Computed values

r2SCAN predicts that GaIn2Sc3N6 (C2, no. 5) (remark: doubtful: it includes the strain energy of another functional's geometry) has an E_mix (ref. ScInN2 and ScGaN2, both C2) of 13.67 meV/atom.